{"compound": "Ba2F5O8Si2Y3", "space_group": "No. 32", "method": "r²SCAN", "rms displacement of Si along the a axis at 298 K [Å]": 0.070, "b-axis RMS displacement of Si at 298 K [Å]": 0.066, "298 K rms displacement ⟨u_c²⟩^(1/2) of silicon atoms [Å]": 0.070, "rms displacement of O along the a axis at 298 K [Å]": 0.092, "b-axis RMS displacement of O at 298 K [Å]": 0.088, "298 K rms displacement ⟨u_c²⟩^(1/2) of oxygen atoms [Å]": 0.093}
{"compound": "Hg2SiTe4", "space_group": "No. 82", "system": "at 300 K", "method": "r2SCAN+rVV10", "lattice thermal conductivity κL of an individual 100 nm crystallite along the a axis [W/(m·K)]": 0.77, "lattice contribution to the thermal conductivity along b within one grain of size 100 nm [W/(m·K)]": 0.77, "grain-interior phonon thermal conductivity parallel to c at 100 nm grain size [W/(m·K)]": 0.41}
{"compound": "C4H8Li2O8", "space_group": "No. 2", "method": "r2SCAN+rVV10", "max. phonon frequency [cm^-1]": 3424, "frequency of the uppermost LO branch as q → 0 [cm^-1]": 3424, "mean phonon frequency [cm^-1]": 1004, "equivalent Debye temperature for the first phonon frequency moment [K]": 1927, "widest phononic band gap [cm^-1]": 1233, "energy of zero-point lattice vibrations [meV atom⁻¹]": 186.8}
{"compound": "C6H8KN5O2", "space_group": "No. 15", "method": "r2SCAN+rVV10", "average on-site force constant of K [N/m]": 50, "average on-site force constant of C [N/m]": 804, "average on-site force constant of O [N/m]": 518, "average on-site force constant of N [N/m]": 595, "average on-site force constant of H [N/m]": 239}
{"compound": "scandium(III) telluride (Sc2Te3)", "space_group": "No. 70", "method": "r2SCAN+rVV10", "rms displacement of Sc along the a axis at 298 K [Å]": 0.109, "b-axis RMS displacement of Sc at 298 K [Å]": 0.104, "298 K rms displacement ⟨u_c²⟩^(1/2) of scandium atoms [Å]": 0.101, "rms displacement of Te along the a axis at 298 K [Å]": 0.103, "b-axis RMS displacement of Te at 298 K [Å]": 0.099, "298 K rms displacement ⟨u_c²⟩^(1/2) of tellurium atoms [Å]": 0.098}
{"compound": "ordered ZnSe0.25S0.75", "space_group": "No. 215", "method": "r²SCAN", "remark": "signs depend on the cell's orientation", "clamped-ion electro-optic coefficient r41 [pm/V]": 1.52}
{"compound": "CHKN2", "space_group": "P212121", "method": "r2SCAN and r2SCAN+rVV10", "remark": "signs depend on the cell's orientation", "ionic Pockels coefficient r41 [pm/V]": 0.44, "ionic Pockels coefficient r63 [pm/V]": 0.43, "ionic Pockels coefficient r52 [pm/V]": 0.42}
{"compound": "Ag2SSe3SiSr", "space_group": "No. 1", "method": "r2SCAN and r2SCAN+rVV10", "frequency of the highest polar LO mode [cm^-1]": 519}